Computed values

cobalt monosilicide (P2_13), N bound to the Si vacancy, N at a site neighboring 3 Co by RPBE on rescaled r2SCAN geometries (remark: not checked against measurements) → binding energy Eb between the vacancy and the N interstitial (zero-point vibrations omitted, positive if binding is favourable) 1.63 eV, trapping energy of interstitial nitrogen at the vacancy (positive if trapping is favourable, including r2SCAN zero-point energy) 1.67 eV
CuAu-I ordered In0.5Ga0.5As (P-4m2), V_In-Si_In pair, ordered alloy, ground-state structure in each charge state by hybrid DFT (HSE06) (remark: not checked against measurements) → relaxation volume in charge state -1 with the Fermi level at the valence band maximum -42.1 Å^3, relaxation volume in charge state -1 with the Fermi level at the conduction band minimum -58.8 Å^3, dΔE_f/dε for (001) in-plane biaxial strain (positive in tension), q = -1, εF = 0 at the VBM 243 meV/%, lower limit over orientations of the formation energy vs. tensile strain slope, [100] uniaxial stress in the tetragonal setting, charge -1, Fermi energy at the valence band edge 69 meV/%, maximum strain derivative of the defect formation energy over orientations, uniaxial tension along [100] of the tetragonal cell, charge state -1, Fermi level at the VBM 168 meV/%
pristine (001) facet of monoclinic-phase HfO2, ordered monolayer of the carboxylic acid C13H23F3O2 (R-COOH → RCOO* + H*, R = 12,12,12-trifluorododecyl, H* on a surface anion) by rev-vdW-DF2 (remark: this kind of calculation missed its lab check; at one density or more, includes a rearrangement of the surface) → energetically most favourable coverage on a per-molecule basis, of 2.53 and 3.79 2.53 molecules/nm²
the aqueous cleavage of the Si-O bond of SiH(GeH3)2-OH (a cluster model of SiGe) by acid hydrolysis with H3O⁺, 3 further explicit waters, etchant at 1 mol/L, associative path by ωB97M-V/C-PCM//B3LYP-D4 (remark: this method missed its lab check; probably too high, as the hydronium must stay beside the bond) → Δ‡G at 25 °C (greatest increase from the reactants or any preceding local minimum) 52.6 kJ/mol, base-10 logarithm of the per-bond Eyring rate in s⁻¹ at 25 °C and an etchant concentration of 1 mol L⁻¹ 3.6
rhodium silicide (Pnma), solute Sc atoms, Δμi ≤ 0 and vacancy E_f ≥ 0 as the only bounds on the rich limits, no limits from other compounds by RPBE on r2SCAN geometries (remark: the same calculation in r2SCAN missed its lab check; this route is in doubt) → Q (V_Rh mechanism, equilibrium, Rh-rich, from the most stable site) 6.97 eV, Q (V_Rh mechanism, equilibrium, Si-rich, from the most stable site) 3.51 eV
fluorinated hexagonal (wurtzite) ZnO(10-10) with a surface F density of 11.9 nm⁻², surface Zn atom (bonded to O and 2 F, and to N of the adsorbate; 0.1 Å below the adsorbate-free surface's top heavy atom) beside intact adsorbed SiMe3(NMe2), adsorbate coverage of 0.75 per nm² by r2SCAN on r2SCAN+rVV10 geometries (remark: the surface is metastable, as it has a lower form; a bond of the surface opens) → Bader charge on Zn in the ground state 1.35 e, net Bader charge of the core-ionized zinc atom, core-hole charge included 1.93 e
theta-aluminum oxide, N_O-F_O pair, charge +1, spin 1/2, on the O site with 3 Al at a mean 1.83 Å and the O site with 3 Al at a mean 1.79 Å, about C1 symmetry, nucleus: O with 3 Al at 1.76 to 1.90 Å, 2.62 Å from the atom with the most spin by r2SCAN on HSE06 geometries → ¹⁷O quadrupole coupling constant 2.74 MHz, atomic spin population (Voronoi partitioning) 0.063 electrons
Ta3N5 in the amorphous state, reaction Ta-N + CH3OH → Ta-OCH3 + H-N of one molecule with one Ta-N bond, for a single typical 2.09 Å bond, target Ta 5-fold coordinated by N, leaving N 4-fold by Ta at 97°, 99° and 148° to the bond by r2SCAN+rVV10 (remark: this method missed its lab check on reaction energies; a learned potential made the glass; other bonds change too; the search is unsure in glasses with a metal; the molecule splits at another bond first; the attacked bond doesn't fully break) → Gibbs energy of reaction ΔrG (25 °C, all partial pressures 1 bar) 3.18 eV, Gibbs energy of reaction ΔrG (400 °C, all partial pressures 1 bar) 3.98 eV, Gibbs energy of reaction ΔrG (900 °C, all partial pressures 1 bar) 5.02 eV
β-Si3N4(0001) with 6.0 surface NH2 and 6.0 surface NH species per square nanometre, reaction N-H* + HfBr4 → N-HfBr3* + HBr (first ligand exchange), in-plane supercell area 1.50 nm² by transition-state theory on ωB97M-V//r2SCAN+rVV10 (remark: r2SCAN+rVV10 missed its lab check on barriers; a lower path may exist; the products lie above the transition state) → log k (base 10, s⁻¹) referenced to the adsorbed state, T = 100 °C 1.2, log k (base 10, s⁻¹) referenced to the adsorbed state, T = 200 °C 3.5, log k (base 10, s⁻¹) referenced to the adsorbed state, T = 300 °C 5.0, log k (base 10, s⁻¹) referenced to the adsorbed state, T = 400 °C 6.0
Ba-substituted Pbca HfO2 (antipolar orthorhombic), Ba/(all cations) = 6.25%, compensating O vacancy site fraction = 3.12%, in-plane lattice fixed to the polar phase's (001) plane at +2% biaxial strain, most stable orientation of this phase, one Hf30Ba2O62 special quasirandom structure by DFT (LDA) (remark: not checked against measurements) → energy relative to the polar orthorhombic Pca2_1 film -43.0 meV per formula unit
a-InGaZnO (In:Ga:Zn = 10:1:1), O atom (bonded to 4 In at 2.15 to 2.33 Å), quenched sample no. 6, free of defects by DFT (r2SCAN) (remark: such values missed their lab check; a learned potential made the glass) → oxygen-17 quadrupolar coupling C_Q -1.58 MHz, η (EFG) 0.44
vacancy-compensated Sr-doped Pca2₁ ZrO2, Sr on 6.25% of cation sites and vacancies on 3.12% of O sites, in-plane lattice fixed to the polar phase's (111) plane at 0% biaxial strain, most stable orientation of this phase, one Zr30Sr2O62 special quasirandom structure by r2SCAN+rVV10 (remark: not checked against measurements) → energy relative to the polar orthorhombic Pca2_1 film 0.0 meV per formula unit
silicon carbodiimide nitride (Aea2), Mo_C defect by DD-RSH-CAM (remark: a charge may not be stable; a further charge may be stable; the carriers may be the host's own) → lowest value of q among the stable charge states -4 e
(Zn, Hf) co-doped layered hexagonal AlN with 8.33% Zn and 8.33% Hf on the cation sites, layers held flat, wz (0001) in-plane lattice, ε∥ = -1%, 1 SQS, Al40Zn4Hf4N48 by r2SCAN+rVV10 → volume/cation 19.46 Å^3, c/a axial ratio 1.466, average in-plane stress (positive = tensile, negative = compressive) -35.4 GPa
pristine β-Ga2O3(010), Ga atom (in C2H6Ga; bonded to 2 C, and to 2 O of the surface) of reacted GaMe3 (split into C2H6Ga (on O) and CH3 (on Ga)), adsorbate coverage of 0.73 per nm² by r2SCAN ΔSCF on r2SCAN+rVV10 geometries (remark: its lab check passed, but had no case like this; the surface is metastable, as it has a lower form; its calibration, in a metal, may not carry over; other products may be lower) → EB(Ga 2p3/2) (adsorbate-free surface E_vac = 0, calibrated to one experimental line) 1122.91 eV
Ta2AlC (P6_3/mmc), B bound to the Al vacancy, B coordination: 4 Al + 6 Ta, incl. E_f(V_Al) vs. elemental Al, B source: B2H6, H2 released by DFT (r2SCAN) (remark: not checked against measurements) → solution energy E_sol excluding zero-point energy 2.71 eV, heat of solution with zero-point correction 2.32 eV
cerium dioxide (Fm-3m), fluorite phase, (001)[100] shear deformation with the remaining strain components free to relax by DFT (r2SCAN) (remark: past the first instability in r2SCAN) → change in volume when sheared to 49% strain 16.8 %
gaseous YCp2H, name: bis(cyclopentadienyl)hydridoyttrium by ωB97M-V//ωB97X-D3(BJ) (remark: not checked against measurements) → vertical ionization energy 8.48 eV, adiabatic ionization energy (AIE) including structural rearrangement of the cation 7.07 eV, adiabatic electron affinity 0.15 eV, vertical detachment energy (VDE) of the anion 0.26 eV
a-InGaZnO (In:Ga:Zn = 4:1:1), O atom (of a hydroxyl; neighbours In at 2.16 Å (which has 6 O), In at 2.23 Å (5 O), In at 2.51 Å (6 O); H at 0.988 Å; 0.99 Å from the defect) at interstitial H (charge +1; as a hydroxyl; nearest metals Ga at 2.6 Å, In at 2.6 Å, In at 2.8 Å, In at 3.0 Å and In at 3.3 Å) by DFT (r2SCAN) (remark: not checked against measurements; a learned potential made the glass; the structure isn't a minimum in HSE06; includes a lasting rearrangement of the glass; without the cell's charged background, about 0.2 eV higher per unit of positive charge; with the core hole its sign may differ) → O 1s XPS binding energy shift (initial-state approximation) referenced to the mean of all O sites in the defect-free film 0.73 eV, initial-state ΔBE(O 1s) vs. the same atom without the defect 0.52 eV
antimony(III) telluride, Te primary knock-on atom (PKA), tetradymite structure, PKA bonded to 3 Sb, 140-atom supercell at 0 K, r2SCAN+rVV10 lattice, recoil about 3° off a bond axis, pointing toward that neighbour, 3° from the nearest bond direction, 53° from the c axis, impact parameter 0.2 Å with the Sb atom 3.0 Å ahead, single trajectory at 35.7 eV recoil energy by RPBE on r2SCAN geometries (remark: not checked against measurements) → trajectory's peak potential energy above that of the defect-free crystal 18.86 eV
hexagonal lanthana, O_i-Hf_La pair, charge 0, spin 1/2, about Cs symmetry, nucleus: La with 7 O at 2.28 to 2.78 Å, 5.49 Å from the atom with the most spin by PBEsol on HSE06 geometries (remark: this charge is never the stable one) → atomic spin population (Voronoi partitioning) 0.002 electrons
amorphous oxide of Ga and Zn in the atomic ratio 1:1, O atom (bonded to 1 Ga and 2 Zn; 2.60 Å from the defect) at interstitial H (charge -1; as H on metal; nearest metals Zn at 1.6 Å, Zn at 2.0 Å, Zn at 3.2 Å, Ga at 3.2 Å and Zn at 3.5 Å) by LAK on r2SCAN geometries (remark: such values missed their lab check; a learned potential made the glass; usually not the lowest form at this charge) → oxygen-17 quadrupolar coupling C_Q 4.96 MHz
wurtzite AlN (P63mc), Ga on Al's site next to a vacancy of N, net spin 0 μB at charge +3 and 1 μB at charge +2 by HSE06 + one-dimensional multiphonon theory (remark: other routes probably dominate; the repulsion is overstated; such values missed their lab check badly, and real capture can be far faster) → direct MPE hole capture cross section at 300 K (initial charge +2) 8e-22 cm², direct MPE hole capture cross section at 150 K (initial charge +2) 2.1e-23 cm², direct MPE hole capture cross section at 450 K (initial charge +2) 4.2e-21 cm², Cp (300 K, direct multiphonon capture, defect charge q = +2 before capture) 7.4e-15 cm³/s, thermal activation energy of σp near 300 K, hole capture by the defect in charge state +2 0.12 eV
antiferrodistortive STO, Co_Ti defect, charge -2, spin 3/2, about Ci symmetry, nucleus: O with 1 Ti at 1.81 Å, 1 Co at 2.05 Å and 4 Sr at 2.70 to 2.79 Å, 2.05 Å from the atom with the most spin, mean of 6 alike by DD-PBE0 on HSE06 geometries (remark: some of the distortion may be the host's own) → ¹⁷O isotropic hyperfine coupling constant -16.2 MHz, anisotropic ¹⁷O hyperfine coupling constant b (A∥ = a + 2b) -2.25 MHz, ¹⁷O quadrupole coupling constant -0.67 MHz, atomic spin population (Voronoi partitioning) 0.042 electrons
monoclinic ZrO2 (P21/c), La on Zr's site next to Ta on Zr's site, charge +1, spin 1/2, about C1 symmetry, nucleus: Ta with 7 O at 1.90 to 2.33 Å, part of the defect, 2.12 Å from the atom with the most spin by r2SCAN on HSE06 geometries (remark: a lower, rearranged state exists) → atomic spin population (Voronoi partitioning) -0.018 electrons
low-cristobalite SiO2(101) (single-silanol coverage: 4.9 nm⁻²), gain peak (mostly the O-H stretch of OH bonded to Si) in the infrared difference spectrum (after less before, reacting groups only, field normal to the surface, 20 cm-1 line width) of the step Mg-O-H* + HfCl4 → Mg-O-HfCl3* + HCl (earlier: MgCp2 binds at O-H and loses Cp as CpH, then H2O replaces the grafted group's Cp with OH, releasing CpH), 1.6 nm² per periodic cell by r2SCAN+rVV10 (remark: not checked against measurements; other bonds also changed, which the equation doesn't show; the product may have lower forms) → per-cell gain in infrared absorption intensity, given as that of one equally tall line 13 km/mol
amorphous oxide of In and Zn in the atomic ratio 1:3, O atom (bonded to 2 In and 2 Zn; 3.47 Å from the defect) at an O vacancy (charge 0; the missing O was bonded to 3 In and 1 Zn; nearest metals In at 1.8 Å, In at 2.0 Å, Zn at 2.5 Å, In at 2.7 Å and In at 3.5 Å) by DFT (r2SCAN) (remark: such values missed their lab check; a learned potential made the glass; it may ionize in a larger cell) → oxygen-17 quadrupolar coupling C_Q 2.36 MHz, η (EFG) 0.82
germanium (Fd-3m), ordered substitutional alloy with B occupying 1/16 of the Ge sites, charge-neutral Ge15B cell with F-43m symmetry, sheared on the (111) plane in the [11-2] direction, remaining stresses relaxed to zero by DFT (r2SCAN) (remark: on a k-mesh that may miss the band edges) → computed Eg at a shear strain of 17.5% (highest filled to lowest empty state, 0 if the solute contributes carriers) 0.00 eV, computed Eg at a shear strain of 21% (highest filled to lowest empty state, 0 if the solute contributes carriers) 0.00 eV, computed Eg at a shear strain of 24.5% (highest filled to lowest empty state, 0 if the solute contributes carriers) 0.00 eV, computed Eg at a shear strain of 26% (highest filled to lowest empty state, 0 if the solute contributes carriers) 0.00 eV, computed Eg at a shear strain of 28% (highest filled to lowest empty state, 0 if the solute contributes carriers) 0.00 eV, computed Eg at a shear strain of 31.5% (highest filled to lowest empty state, 0 if the solute contributes carriers) 0.00 eV
indium gallium zinc oxide (R3m), Rh_In defect, ordered structure, neutral defects, concentration 1 × 10²⁰ cm⁻³, directionally averaged by PBEsol (partly with r2SCAN force constants) + T-matrix and Boltzmann transport (remark: the same calculation in r2SCAN missed its lab check; the real, disordered material conducts heat much less well) → LTC at 300 K with the defect modelled solely by its mass difference ΔM 22.7 W/mK, lattice thermal conductivity κL at 300 K including only the force-constant perturbation of the defect 21.6 W/mK
amorphous oxide of Ga and Zn in the atomic ratio 5:1, Ga atom (neighbours O at 1.81, 1.83, 1.90 and 1.98 Å; nearest metal Ga at 3.16 Å; 3.32 Å from the defect) at an O vacancy (charge +2; the missing O was bonded to 3 Ga; nearest metals Ga at 1.8 Å, Ga at 2.4 Å, Ga at 2.6 Å, Ga at 2.9 Å and Ga at 3.3 Å) by LAK ΔSCF on r2SCAN geometries (remark: not checked against measurements; a learned potential made the glass; includes a lasting rearrangement of the glass; without the cell's charged background, about 0.2 eV higher per unit of positive charge) → ΔEB(Ga 2p) with respect to the pristine-film Ga average 0.36 eV
amorphous In-Ga oxide (In:Ga = 3:1), O atom (bonded to 3 In; 3.72 Å from the defect) at an O vacancy (charge +2; the missing O was bonded to 2 In and 2 Ga; nearest metals Ga at 2.2 Å, Ga at 2.3 Å, In at 2.3 Å, In at 2.4 Å and Ga at 3.6 Å) by HSE06 on r2SCAN geometries (remark: such values missed their lab check; a learned potential made the glass) → oxygen-17 quadrupolar coupling C_Q 5.99 MHz
(0001) face of 4H-SiC fully covered with OH, one on each surface Si atom, ordered monolayer of the aminosilane C15H35NSi (O-H* + R-SiMe2(NMe2) → O-SiMe2R* + HNMe2, R = undecyl), grafting density 2.44 molecules/nm², 1 per simulation cell by rev-vdW-DF2 (remark: on the hexagonally stacked one of this polytype's two terraces) → number of gauche defects in the tails 0 per cell, mean molecule–substrate bond count 1 per molecule, molecule–substrate bond length d(Si–O) 1.68 Å